Within ωB97M-V//ωB97X-D3(BJ), gaseous Cr(PF3)2⁻ (anion of: bis(trifluorophosphine)chromium) is found to have a multiplicity of the most stable spin state of 6.